Calculations on N-substituted TaSi2(10-12) (Si-terminated, one Si → N, site depth 4.2 Å) (N relaxes off the site) with r2SCAN+rVV10 on rescaled rev-vdW-DF2 geometries (remark: the same calculation in rev-vdW-DF2 missed its lab check on pure metals) yield a formation energy of substitutional N at the Si site relative to NH3(g) − 3/2 H2(g) and Si(s) of 3.17 eV.